DFT results

Task: estimate the HSE12s result for the (100) surface of BaPt2Zn2 (I4/mmm) (8.6 Å film).
Answer: theoretical bandgap 0.00 eV

Q: What does HISS give for BaRh2F12 (P-1, No. 2)?
A: The theoretical bandgap is 3.08 eV.